Simulation summary

monoclinic Li$_3$PSe$_3$S [Cm] by DFT (r2SCAN) → length of lattice vector a 8.245 Å, unit cell dimension b 8.268 Å, unit-cell edge length c 6.582 Å, mass density 3.012 g/cm^3, mean nearest-neighbour (NN) spacing 2.266 Å, conventional-cell β 128.0 deg
rhombohedral AlTe [R$\bar{3}$m], biaxially strained by +0.75% in the (0001) plane by PBEsol+D3 → volume per atom 30 Å3/atom
Al6P5As [P3m1] by DFT (r2SCAN) → calculated bandgap energy 1.6 eV
trigonal Ga$_6$N$_2$P$_3$As [P3m1], biaxially strained by +2% in the (0001) plane by r2SCAN-L → D(E) averaged from about 0.4 eV below to about 0.4 eV above E$_F$ 0.054 states/eV per atom, energy difference ΔE with respect to the unstrained lattice 11.24 meV atom⁻¹, mean biaxial stress (tension positive) 3.719 GPa
hexagonal BaAs [P$\bar{6}$m2] by DFT-LDA (remark: doubtful: the gap is so narrow that the bands may be crossed or inverted) → calculated bandgap energy 0.1 eV
cubic Ba$_2$FeAgO$_6$ [Fm$\bar{3}$m] by WC (remark: not the ground state) → heat of formation -1.7 eV atom⁻¹
hexagonal Pd$_3$Ni$_3$Ge$_2$Si [P$\bar{6}$2m] by SCAN → D(E) averaged from about 0.2 eV below to about 0.2 eV above E$_F$ 0.268 states/eV per atom
β-Si3N4 [P63/m], -0.75% uniaxial strain along [11-20] by r2SCANh → calculated bandgap energy 5.7 eV; vs expt.: unstrained Si3N4 (amorphous): band gap = 5.0 eV (approximate value)
rhombohedral In$_2$Ga$_3$NAs$_4$ [R3m] by PET-MAD-S 1.6 (machine-learned potential) → elastic stiffness coefficient c$_{44}$ 31.77 GPa, isotropic Poisson ratio (VRH) 0.270, calculated Vickers hardness (empirical relation) 5.626 GPa, polycrystalline longitudinal sound velocity 4.593 km s⁻¹, transverse wave speed c$_T$ in a polycrystalline solid 2.578 km s⁻¹, Debye temperature from elastic wave velocities 303.5 K
MAX-phase Mo$_2$GaC, biaxially strained by +1% in the (0001) plane by LDA (VWN) → D(E) averaged from about 0.2 eV below to about 0.2 eV above E$_F$ 0.585 states/eV per atom
tetragonal Co$_2$PtNi [I4/mmm], biaxially strained by -1% in the (100) plane by rMS-RPBEl → calculated bandgap energy 0.0 eV
rhombohedral AlGeS [R$\bar{3}$m] by PET-OMat-S+D3(BJ) (machine-learned potential) → volume per atom 22 Å3/atom